DFT results

clean Si(001)-2×1 with its outermost two layers replaced by Ge, reaction Si2H6(g) → SiH3* + SiH3* (dissociative adsorption; the two halves go to neighbouring atoms of two dimers in one row) at whichever two nearby dimer atoms give the lowest path (bare Ge and bare Ge), 2.36 nm² slab cell by transition-state theory on rev-vdW-DF2//r²SCAN+rVV10 (remark: r2SCAN+rVV10 missed its lab check on barriers) -> log10 of the rate constant of crossing the barrier in s⁻¹ (from the adsorbed state, 800 °C) 7.0, log10 of the rate constant of crossing the barrier in s⁻¹ (from the adsorbed state, 1000 °C) 7.7
H-covered Si(001)-2×1, calculated in a cell of four dimers, reaction H* + H* → H2(g) (recombinative desorption) at the two atoms of one dimer (Si-H and Si-H), 1.18 nm² cell by transition-state theory on rev-vdW-DF2//r²SCAN+rVV10 (remark: r2SCAN+rVV10 missed its lab check on barriers) -> log10 of the rate constant of crossing the barrier in s⁻¹ (400 °C) -4.9, log10 of the rate constant of crossing the barrier in s⁻¹ (600 °C) -0.7, log10 of the rate constant of crossing the barrier in s⁻¹ (800 °C) 1.9, log10 of the rate constant of crossing the barrier in s⁻¹ (1000 °C) 3.8
amorphous SiO2 with an areal OH density of 4.1 groups/nm², reaction O-H* + O-ZnMe* → (O)2Zn* + CH4 (later ligand exchange; following O-H* + ZnMe2 → O-ZnMe* + CH4; the grafted Zn is bonded to one O of the surface), 1.45 nm² slab cell by transition-state theory on HSE06-D3(BJ)//r²SCAN+rVV10 (remark: r2SCAN+rVV10 missed its lab check on barriers; may be largely strain; one patch of a glass that a learned potential made) -> log10 of the rate constant of crossing the barrier in s⁻¹ (100 °C) -3.6, log10 of the rate constant of crossing the barrier in s⁻¹ (200 °C) -0.3, log10 of the rate constant of crossing the barrier in s⁻¹ (300 °C) 1.8, log10 of the rate constant of crossing the barrier in s⁻¹ (400 °C) 3.3
clean buckled-dimer Ge(100)-p(2×2), reaction HfCl3* → HfCl2* + Cl* (further dissociation; following HfCl4 → HfCl3* + Cl*; the grafted Hf is bonded to two Ge of the surface), 1.28 nm² slab cell by transition-state theory on rev-vdW-DF2//r²SCAN+rVV10 (remark: not checked against measurements) -> log10 of the rate constant of crossing the barrier in s⁻¹ (100 °C) -7.3, log10 of the rate constant of crossing the barrier in s⁻¹ (200 °C) -3.0, log10 of the rate constant of crossing the barrier in s⁻¹ (300 °C) -0.2, log10 of the rate constant of crossing the barrier in s⁻¹ (400 °C) 1.8
hydroxylated monoclinic HfO2(-111), with 2.3 terminal OH and 2.3 bridging OH per nm², reaction O-H* + SiH3(NSi2H6) → O-SiH3* + disilazane (first ligand exchange), 1.31 nm² cell by transition-state theory on rev-vdW-DF2//r²SCAN+rVV10 (remark: r2SCAN+rVV10 missed its lab check on barriers; a more strongly bound state lies off this path; other bonds change too; the products lie above the transition state) -> log10 of the rate constant of crossing the barrier in s⁻¹ (from the adsorbed state, 100 °C) 8.6, log10 of the rate constant of crossing the barrier in s⁻¹ (from the adsorbed state, 200 °C) 9.3, log10 of the rate constant of crossing the barrier in s⁻¹ (from the adsorbed state, 300 °C) 9.8, log10 of the rate constant of crossing the barrier in s⁻¹ (from the adsorbed state, 400 °C) 10.1
4H-SiC(0001) with single-bilayer steps and hydrogen passivation everywhere but the reaction site, reaction NH2* → NH* + H* (decomposition of an adsorbed fragment; the group's H moves to a surface C atom that is two bonds from its site) at two neighbouring atoms of a step's edge (C-NH2 and bare C), 2.62 nm² slab cell by transition-state theory on HSE06-D3(BJ)//r²SCAN+rVV10 (remark: r2SCAN+rVV10 missed its lab check on barriers; the reference surface relaxed to a lower form) -> log10 of the rate constant of crossing the barrier in s⁻¹ (1100 °C) 8.6, log10 of the rate constant of crossing the barrier in s⁻¹ (1350 °C) 9.3, log10 of the rate constant of crossing the barrier in s⁻¹ (1600 °C) 9.8
otherwise bare In0.25Ga0.75N(10-10), reaction CH3* + H* → CH4(g) (recombinative desorption) at two bonded surface atoms (Ga-CH3 and N-H), 1.39 nm² slab cell by transition-state theory on rev-vdW-DF2//r²SCAN+rVV10 (remark: r2SCAN+rVV10 missed its lab check on barriers; one random arrangement of the alloy) -> log10 of the rate constant of crossing the barrier in s⁻¹ (700 °C) 1.7, log10 of the rate constant of crossing the barrier in s⁻¹ (900 °C) 3.6, log10 of the rate constant of crossing the barrier in s⁻¹ (1100 °C) 5.0
α-Al2O3(0001), hydroxylated, 15.3 bridging OH groups/nm², reaction O-H* + Ti(OiPr)4 → O-Ti(OiPr)3* + iPrOH (first ligand exchange), 1.37 nm² slab cell by transition-state theory on r²SCAN+rVV10 (remark: this method missed its lab check on barriers) -> log10 of the rate constant of crossing the barrier in s⁻¹ (from the adsorbed state, 100 °C) 2.1, log10 of the rate constant of crossing the barrier in s⁻¹ (from the adsorbed state, 200 °C) 4.3, log10 of the rate constant of crossing the barrier in s⁻¹ (from the adsorbed state, 300 °C) 5.8, log10 of the rate constant of crossing the barrier in s⁻¹ (from the adsorbed state, 400 °C) 6.8
non-crystalline AlOF, ligand transfer F* + SiCl2(CH3)2 → Cl* + SiFCl(CH3)2, which hands Cl to a top Al atom (originally bonded to 4 F and 2 O), lateral cell area of 1.39 nm² by transition-state theory on rev-vdW-DF2//r²SCAN+rVV10 (remark: r2SCAN+rVV10 missed its lab check on barriers; a higher saddle may lie on the way; one site of one small amorphous model; the barrier may be largely the molecule's release from another site; the starting site has a lower form) -> log10 of the rate constant of crossing the barrier in s⁻¹ (from the adsorbed state, 150 °C) -2.0, log10 of the rate constant of crossing the barrier in s⁻¹ (from the adsorbed state, 250 °C) 0.7, log10 of the rate constant of crossing the barrier in s⁻¹ (from the adsorbed state, 350 °C) 2.6
otherwise clean Si(001)-2×1, reaction H* + H* → H2(g) (recombinative desorption) at the two atoms of one dimer (Si-H and Sn-H), 2.36 nm² cell by transition-state theory on HSE06-D3(BJ)//r²SCAN+rVV10 (remark: r2SCAN+rVV10 missed its lab check on barriers; the surface rearranged as it relaxed) -> log10 of the rate constant of crossing the barrier in s⁻¹ (400 °C) 1.9, log10 of the rate constant of crossing the barrier in s⁻¹ (600 °C) 4.5, log10 of the rate constant of crossing the barrier in s⁻¹ (800 °C) 6.2, log10 of the rate constant of crossing the barrier in s⁻¹ (1000 °C) 7.4